First-principles data

| Formula | Symmetry | System | Functional | Remark | Result |
|---|---|---|---|---|---|
| C-type yttrium oxide | - | Zr_Y-Ca_Y associate, charge -1, spin 1/2, on the Y site with 6 O at a mean 2.28 Å and the Y site with 6 O at a mean 2.28 Å, about C1 symmetry, nucleus: Y with 6 O at 2.24 to 2.39 Å, 3.8 Å from the atom with the most spin | r²SCAN on HSE06 geometries | - | site spin magnetisation (Voronoi-cell integration) 0.121 electrons |
| periclase (magnesium oxide) | - | point defect Pb_Mg, total spin moment of 0 μB in the +2 charge state and 1 μB in the +1 charge state | DFT-r2SCAN | such barriers missed their lab check, and real ones can be far lower | classical activation energy for electron capture at charge +2, from the CC diagram 0.89 eV; ΔE_b for e⁻ capture (Marcus), initial charge state +2 0.91 eV; ΔE_b for hole capture, q = +1 (classical, from potential energy curves along the configuration coordinate) 0.15 eV; activation barrier for capture of a hole at charge +1, Marcus model 0.10 eV |
| CHCHC on Ni-terminated δ-Ni2Si(100) (b < a < c setting) with 15.3 Si nm⁻² preadsorbed | - | cell cross-section 1.05 nm^2 | rev-vdW-DF2 | - | shortest C–Si bond length between adsorbate and surface 1.85 Å; d_max(C-C) within the adsorbate 1.47 Å; adsorbate C–H bond length 1.10 Å |
| HfO2 | Pca21 | Sr on Hf's site next to Y on Hf's site, charge 0, spin 1/2, about C1 symmetry, nucleus: Sr with 8 O at 2.33 to 2.86 Å, part of the defect, 2.47 Å from the atom with the most spin | PBEsol on HSE06 geometries | a lower, rearranged state exists; the electron may be partly the host's own; the isotropic part lacks core polarization | ⁸⁷Sr Fermi contact constant a 0.68 MHz; axial hyperfine constant b(⁸⁷Sr) (with A∥ = a + 2b) -0.57 MHz |
| SiI2* → SiI* + I* on Si-terminated NbSi2(10-12) with 15.6 Si/nm² preadsorbed | - | cell cross-section 1.53 nm^2 | harmonic transition-state theory on r²SCAN+rVV10//rev-vdW-DF2 | the same calculation in rev-vdW-DF2 missed its lab check on clean surfaces' barriers; the layer has a lower arrangement that the search missed; the surface itself rearranges; the layer is metastable | base-10 logarithm of the reactive sticking coefficient at 300 °C 0.0 |
| bare CoSi2(111), ending in a Si-Co-Si trilayer | - | ordered monolayer of the amine C6H7N (R-NH2 → RNH2*, R = phenyl), 3.28 molecules per nm², 2 per cell | BEEF-vdW on rev-vdW-DF2 geometries | not checked against measurements | bare-substrate work function 5.37 eV |
| Al(N(CH3)2)2* + ZrBr4* → Al(N(CH3)2)2Br* + ZrBr3* on Al-terminated D0_23 ZrAl3(110) | - | - | rev-vdW-DF2 | this method missed its lab check | transition-state energy relative to the separately adsorbed reactants 0.60 eV |
| reaction of SiF4 with HBr to form SiBrF3 and HF in the gas phase | - | - | ωB97X-D3(BJ) | - | reaction entropy ΔS_r (298 K, 1 bar) 10.6 J/(mol K); vibrational zero-point term in Δ_rH 3.5 kJ/mol |
| beta-gallium oxide | - | Ga_i-S_O associate, net charge +3, Ga and O sites with Ga–O bond lengths of 1.84–1.87 Å (×4) and 1.84–1.94 Å (×3) respectively | DFT-r2SCAN | - | Bader partial charge q on one oxygen atom lying 4.7 Å from the defect center -1.29 e; Bader partial charge q on one gallium atom lying 5.0 Å from the defect center 1.92 e; Bader partial charge q on one gallium atom lying 6.4 Å from the defect center 1.79 e |
| melt-quenched amorphous InGaZnO4 (quench rate 3 K/ps) | - | O atom (neighbours Ga at 1.83 Å (which has 5 O), In at 2.10 Å (6 O), In at 2.15 Å (5 O)), defect-free quenched configuration #7, spectral broadening 1 eV, measured ZnO peak used as the energy calibration standard | r²SCAN with a full core hole | such values missed their lab check; a learned potential made the glass | leading-edge position of the O K-edge XAS at σ_abs = 0.25 Mb 531.71 eV; spectral centroid E_c of the oxygen K-edge absorption in the range 528 to 548 eV 538.63 eV; O K-edge XAS peak position (1st of 2 peaks) 533.3 eV; energy position of oxygen K-edge XANES peak 2 of 2 538.1 eV |
| α-cristobalite SiO2(101) with 4.9 single silanols per nm² | - | reaction Y-O-H* + Sn(NMe2)4 → Y-O-Sn(NMe2)3* + HNMe2 (next cycle's ligand exchange; following O-H* + YCp3 → O-Y(C5H5)2* + CpH and then O-Y(C5H5)2* + H2O → O-Y(C5H5)(OH)* + CpH and then O-Y(C5H5)(OH)* + H2O → O-Y(OH)2* + CpH; the grafted Y is bonded to three O and one OH of the surface), 1.63 nm² cell | HSE06-D3(BJ)//r²SCAN+rVV10 | a surface group had already gained or lost an atom, unlike in the equation; the starting fragment isn't quite the equation's | calculated pre-reaction bandgap of the thin slab with surface states included 6.60 eV; pre-reaction HOMO level of the slab relative to E_vac -7.75 eV; energy of the slab's lowest unoccupied state relative to the vacuum level before reaction -1.15 eV; calculated E_LUMO − E_HOMO of the thin slab in the TS configuration (surface states counted) 4.38 eV; calculated electronic gap of the thin slab model with its surface states following the reaction and release of any volatile product 4.85 eV; slab HOMO energy vs. vacuum after reaction (any gas-phase product removed) -5.95 eV |
| bare anatase TiO2(101) | - | band of the antisymmetric Mo-O stretch of O bonded to Mo and Ti (one mode per cell) at the reacting site after the step MoO2Cl* → MoO2* + Cl* (earlier: MoO2Cl2 dissociates at its bond to Cl), supercell cross-section 1.2 nm² | rev-vdW-DF2 | the product may have lower forms | mean length of the bonds involved in the stretch 1.809 Å |